Calculations on a regular Si-O bond near the interface of monoclinic HfO2(001) on amorphous SiO2 (0.6 Å into the amorphous SiO2 from interface 1, total charge 0, reaction: Si-O + H2O → Si-OH + H-O) with HSE (remark: one path at one site in one model; the bonds that change differ from those named; not checked against measurements) yield a formation energy of the initial state from the neutral site and gas-phase H2O of -0.20 eV, a relative energy of the transition state (zero: separated neutral site and H2O gas molecule) of 1.39 eV and an E_FS relative to neutral site + H2O(g) of -0.11 eV.